Compound	Symmetry	Functional	Remark	Result
cubic Ir7Ga	Fm-3m	HSE06 hybrid DFT	-	formation energy -0.14 eV per atom
Ba2AuAs	Fm-3m	rSCAN	doubtful: it includes the strain energy of another functional's geometry	formation energy -1.09 eV per atom
tetragonal Ru3PtGeSi3	P4mm	AM05	-	density of states within about 0.2 eV of the Fermi level 0.417 states/eV per atom
Zr3TiAu4Al4	C2/m	PBEsol+SOC	-	density of states within about 0.4 eV of the Fermi level 0.738 states/eV per atom; largest spin moment on one atom 0.411 μB; largest orbital moment on one atom, in size 0.011 μB